DFT results

Compound, Symmetry, System, Method, Remark, Result
MnTe5, Cmmm, -, PBEsol, not the ground state, cell volume per atom 28.9 A^3/atom
Fe3Re5, Cmmm, on the lattice of Mn5Fe3, HSE06, -, "near-Fermi-level density of states (DOS, window half-width ≈ 0.2 eV) 0.482 states/eV per atom"
Ti3Si4C7, R3m, -, r²SCAN, -, a 3.165 angstrom; lattice parameter c 55.66 angstrom; ρ_calc 3.507 g/cc; average distance from each atom to its closest neighbor 1.927 angstrom; distance from silicon to the closest atom in its first coordination shell 1.883 angstrom; distance from Si to its farthest first-shell neighbor 1.927 angstrom
Zn5SeTe4, I-4, -, Stillinger-Weber (force field), -, frequency of the lowest Γ-point optical mode (negative values denote imaginary frequencies) 82.43 cm⁻¹
C12H10Cl2HgN2O4, P-1, "-4.5% biaxial strain in the (001) plane, other dimensions held", LDA, doubtful, reciprocal of the direction-averaged inverse hole effective mass 2.708 m_0
C12O12Ru4S4, I-43m, -, GW (G₀W₀@PBE), -, calculated band gap 4.25 eV
PdCoNi2Ge2, P-6m2, -, PET-OMat-S (machine-learned potential), -, heat of formation -0.17 eV atom⁻¹
Au4TeSeS6, P1, -, LAK, -, calculated band gap 1.25 eV
C7H4Br2Se, P21/m, -, HSE06+D3(BJ), -, cell volume per atom 14.2 A^3/atom
Ga4Al3N3As4, Imm2, -, PBEsol, -, heat of formation -0.32 eV atom⁻¹
Mo3WO12, Cm, +1% biaxial strain in the (001) plane, HSE06, -, calculated band gap 3.15 eV
Ti2NbB4, Immm, -, PET-MAD-S 1.6 (machine-learned potential), -, cell volume per atom 10.0 A^3/atom
GaTlSSe, P63mc, +1.2% uniaxial strain along [11-20], HSE06+D3, -, calculated band gap 0.91 eV
A15 AuV3, Pm-3n, -0.75% biaxial strain in the (111) plane, AM05, -, "near-Fermi-level density of states (DOS, window half-width ≈ 0.2 eV) 1.784 states/eV per atom"
Nb7Co, Pm-3, -, optB88-vdW, -, "near-Fermi-level density of states (DOS, window half-width ≈ 0.2 eV) 1.244 states/eV per atom"
Mo2Re2TaTi, Imm2, at 5 GPa, MS-PBEl, -, "near-Fermi-level density of states (DOS, window half-width ≈ 0.2 eV) 1.062 states/eV per atom"